| compound | symmetry | case | theory | density of states within about 0.4 eV of the Fermi level [states/eV per atom] |
|---|---|---|---|---|
| ordered TiNbSi$_{1.25}$Ge$_{0.75}$ | Pm, No. 6 | - | HSE | 0.380 |
| NbWPd2Si2 | P21/m | - | r²SCAN+SOC | 0.437 |
| TiCr$_{2}$Mn | F-43m, No. 216 | - | r²SCAN | 0.732 |
| Sc$_{3}$ZnGa$_{2}$ | P-3m1, No. 164 | Sn incorporated on the Ga sublattice (site 2 of 3), site fraction 1/12 | DFT-LDA | 0.596 |
| Sr$_{2}$Au | Pnnm, No. 58 | - | vdW-DF2 | 0.534 |
| PtNiAl$_{2}$ | I-4m2, No. 119 | - | OFR2 | 0.271 |
| Sb3Se2 | R-3m | neutral Sb interstitial, 35-atom cell | rVV10 | 0.420 |
| RuIr | P-6m2, No. 187 | Ni incorporated on the Ir sublattice (next to 12 Ir), doped with 6.25% nickel | TM | 0.972 |